First-principles data

Crystal  Space group  System  Theory  Remark  Result
gas-phase dissociative ionization e⁻ + MeNHNH2 → NH2NHCH2 + H⁺ + 2 e⁻  -  parent molecule: methylhydrazine  CCSD(T)//ωB97X-D3(BJ)  -  thermochemical threshold energy at 0 K 17.54 eV
one H2 molecule on free-standing monolayer h-BN with a single B vacancy  -  dissociated and chemisorbed  rev-vdW-DF2 on r2SCAN+rVV10 geometries  one such state, which may not be the lowest  net spin moment 1 μB
a 6-atom Al cluster on bare WC(0001), ending in W  -  lowest form found, unreacted with the surface  RPBE  the same calculation in r2SCAN+rVV10 missed its lab check; a much lower form may have been missed; a larger cell may hold a lower, longer shape  binding energy per atom against isolated adatoms (positive if bound) 1.00 eV; energy to detach one atom as an isolated adatom 1.53 eV; energy per atom relative to the bulk metal -0.63 eV; binding energy per atom against free atoms (positive if bound) 3.78 eV; energy to split into adsorbed clusters of 4 and 2 atoms 1.92 eV; energy to split into adsorbed clusters of 3 and 3 atoms 1.33 eV
VF5  Pnma  -  rev-vdW-DF2  has imaginary modes  shortest F-F distance 2.447 Å; shortest F-V distance 1.714 Å
the gas-phase reaction SiH2Me2 → SiHMe2 + H  -  -  ωB97M-V//PBE0-D3(BJ)  -  bond dissociation enthalpy at 298 K 395.3 kJ/mol; Gibbs energy of reaction at 298 K and 1 bar 358 kJ/mol; Gibbs energy of reaction at 500 K and 1 bar 332 kJ/mol; Gibbs energy of reaction at 700 K and 1 bar 305 kJ/mol
single-layer WSe₂ with an amorphous HfO₂ overlayer  -  Se atom (bonded to 3 W at 2.50 to 2.55 Å; 3.1 Å from the defect's centre; 1.7 Å into the monolayer WSe2 from the interface) at a Se vacancy (charge -1; spin moment 1 μB; 1.6 Å into the monolayer WSe2 from the interface) in a stack  PBEsol ΔSCF on HSE06+D3(BJ) geometries  atoms' shifts narrowly missed their lab check; one small model of the interface; the mean of any spin-split line  core-level Se 3d binding-energy shift (relative to the same atom without the defect) -0.31 eV
formation of Al(CH₃CH(CH₂)CH₃)2* and Me-amd* from Al(CH₃CH(CH₂)CH₃)2(Me-amd)* on an Al₃Sc(111) slab terminated by aluminum and scandium  -  Me-amd: N,N'-dimethylacetamidinate  harmonic transition-state theory on r2SCAN+rVV10//rev-vdW-DF2  the same calculation in rev-vdW-DF2 missed its lab check on barriers  log10 of the forward rate constant in s⁻¹ (200 °C) 10.4; log10 of the forward rate constant in s⁻¹ (300 °C) 10.8; log10 of the forward rate constant in s⁻¹ (400 °C) 11.1; log10 of the backward rate constant in s⁻¹ (300 °C, per site at unit coverages) 6.0; log10 of the reaction probability per collision from the gas (300 °C) 0.0
fcc Rh symmetric tilt Σ5 (210)/[001] GB with Ru solute  -  most open Rh substitutional site, solute coverage 1/0.81 nm⁻²  r2SCAN  this method missed its lab check  segregation energy from a substitutional site in bulk Rh (negative if bound) 0.32 eV
wz-AlN:Sr,Ti with 4.17% Sr and 4.17% Ti as percentages of all cation sites  -  fully relaxed Al₄₄Sr₂Ti₂N₄₈ supercell, one special quasi-random structure  LDA  -  static permittivity perpendicular to c (at fixed strain) 8.85; static permittivity along c (at fixed strain) 11.21
SiO₂/Si₃N₄ interface model 2  -  Si atom (bonded to 4 N at 1.62 to 2.03 Å; 0.0 Å from the defect's centre; 6.4 Å into the amorphous Si3N4 from the interface) at a Si dangling bond (backed by three N) (charge +1; 6.4 Å into the amorphous Si3N4 from the interface) in a stack  HSE06 ΔSCF  atoms' shifts narrowly missed their lab check; one small model of the interface; the frozen core made Si's shifts 12% too large in test molecules  core-level Si 2p binding-energy shift (relative to the mean line inside the amorphous Si3N4 without the defect) 1.02 eV
the asymmetric 90° grain boundary (0 0 -1)/(2 -1 0) in D022 Al3Ti  -  -  r2SCAN  not checked against measurements  grain boundary energy 1.41 J/m²
the gas-phase insertion WOF4 + SiCl2 → WO(SiCl2F)F3  -  -  ωB97X-D3(BJ)  -  reaction entropy at 298 K and 1 bar -153.2 J/(mol K); zero-point contribution to the reaction enthalpy 5.9 kJ/mol
monoclinic HfO₂  -  Pb at the Hf position (Pb_{Hf}), most stable configuration of each charge state  DD-r2SCAN  the supercell may bias an open shell's anisotropy; not checked against measurements  slope of the formation energy with tensile biaxial strain in the (001) plane (charge +1, Fermi level at the valence band top) -69 meV/%; slope of the formation energy with tensile strain under uniaxial stress along [100] (charge +1, Fermi level at the valence band top) -5 meV/%
a regular Ge-Ge bond near the interface of GeO2 on Ge(001)  -  1.1 Å into the Ge from interface 1, total charge 0, reaction: Ge-Ge + H2 → Ge-H + H-Ge  r2SCAN  one path at one site in one model; the reactants have a lower arrangement; only H's modes are counted; not checked against measurements  zero-point correction to the forward barrier (with hydrogen) -0.092 eV; zero-point correction to the forward barrier (with deuterium) -0.065 eV; zero-point correction to the reverse barrier (with hydrogen) -0.120 eV; zero-point correction to the reverse barrier (with deuterium) -0.085 eV; zero-point correction to the reaction energy (with hydrogen) 0.028 eV; zero-point correction to the reaction energy (with deuterium) 0.020 eV
polar orthorhombic (Pca21) Hf₀.₅Zr₀.₅O₂ with La on 6.25% of the cation sites and compensating vacancies on 1.56% of the O sites  -  Hf₁₅Zr₁₅La₂O₆₃ SQS (one configuration), (001) film, in-plane strain 0% biaxial, single domain, long axis labelled 1, polarization axis labelled 3 with its sense taken from the fluorite parent  r2SCAN+rVV10  not checked against measurements  elastic constant C11 357 GPa; elastic constant C22 364 GPa; elastic constant C33 364 GPa; elastic constant C23 124 GPa; elastic constant C13 111 GPa; elastic constant C12 139 GPa
amorphous InGaZnO₄ generated with a cooling rate of 3 K/ps  -  Ga atom (neighbours O at 1.82, 1.82 and 1.89 Å; nearest metal In at 2.81 Å; 1.9 Å from the defect) with the most spin in its sphere at an O vacancy holding one H (charge 0; as H on metal; the missing O was bonded to 2 In, 1 Ga and 1 Zn; nearest metals Zn at 1.9 Å, Ga at 1.9 Å, In at 2.0 Å, In at 2.4 Å and Zn at 3.2 Å)  HSE06 on r2SCAN geometries  not checked against measurements; a learned potential made the glass; it may ionize in a larger cell; this method's Ga and In couplings were 30 to 70% too small in two measured radicals; the isotropic part lacks core polarization; this form is never the stable one in HSE06  isotropic ⁶⁹Ga hyperfine coupling 1251 MHz; principal ⁶⁹Ga hyperfine value (smallest in size) 1187 MHz; principal ⁶⁹Ga hyperfine value (middle in size) 1189 MHz; principal ⁶⁹Ga hyperfine value (largest in size) 1377 MHz